Crystal & Symmetry & System & Functional & Result \\
\hline
monoclinic ScBiSb$_2$Se$_2$Te$_4$ & #6 & (010) in-plane biaxial strain of +1.5% & vdW-DF-C09 & ΔE vs. the undeformed cell 3.215 meV/atom; half-trace of the in-plane stress tensor (compression negative) 1.139 GPa \\
post-perovskite MgGeO$_3$ & #63 & uniaxially strained by +1.5% along [010] & PBEsol & ΔE vs. the undeformed cell 1.940 meV/atom; uniaxial tensile stress (negative in compression) 4.517 GPa \\
rhombohedral AgTaCl$_6$ (silver tantalum chloride) & #148 & (0001) in-plane biaxial strain of -0.75% & PBEsol & ΔE vs. the undeformed cell 0.253 meV/atom; half-trace of the in-plane stress tensor (compression negative) -0.232 GPa \\
rhombohedral CsKBrI & #160 & uniaxially strained by +1% along [0001] & PBEsol+D3 & ΔE vs. the undeformed cell 0.156 meV/atom; uniaxial tensile stress (negative in compression) 0.119 GPa \\
Co3N & P6322 & -0.75% biaxial strain in the (11-20) plane & PET-OMat-S (machine-learned potential) & ΔE vs. the undeformed cell 1.043 meV/atom; half-trace of the in-plane stress tensor (compression negative) -2.389 GPa \\
monoclinic CaGe$_4$O$_9$ & #5 & +1% (010) biaxial strain, out-of-plane dimension fixed & rigid-ion Morse (force field) & ΔE vs. the undeformed cell 2.376 meV/atom; half-trace of the in-plane stress tensor (compression negative) 2.912 GPa \\
orthorhombic ZrGeO$_4$ & #65 & (010) in-plane biaxial strain of -1.5% & mBEEF & ΔE vs. the undeformed cell 13.72 meV/atom; half-trace of the in-plane stress tensor (compression negative) -10.85 GPa \\
tetragonal In$_2$Al$_2$SbAs$_3$ & #115 & uniaxially strained by -0.75% along [001] & MACE-MPA-0 (machine-learned potential) & ΔE vs. the undeformed cell 0.199 meV/atom; uniaxial tensile stress (negative in compression) -0.303 GPa \\
D03 Cu$_3$Al & - & uniaxially strained by -1.5% along [111] & EAM (force field) & ΔE vs. the undeformed cell 2.502 meV/atom; uniaxial tensile stress (negative in compression) -5.161 GPa \\
orthorhombic Mg$_2$ZnCdPt$_2$O$_8$ & #44 & under uniaxial strain of +1% in the [010] direction, other dimensions fixed & MACE-MPA-0+D3(BJ) (machine-learned potential) & ΔE vs. the undeformed cell 0.977 meV/atom; uniaxial tensile stress (negative in compression) 2.653 GPa \\
monoclinic Ba$_2$CaWO$_6$ (barium calcium tungsten oxide) & #12 & uniaxially strained by +1% along [001] & rev-vdW-DF2 & ΔE vs. the undeformed cell 0.772 meV/atom; uniaxial tensile stress (negative in compression) 1.695 GPa \\
tetragonal La-Hg-Al compound LaHg$_3$Al & #107 & (001) in-plane biaxial strain of -1% & SevenNet-l3i5 (machine-learned potential) & ΔE vs. the undeformed cell 0.764 meV/atom; half-trace of the in-plane stress tensor (compression negative) -0.503 GPa \\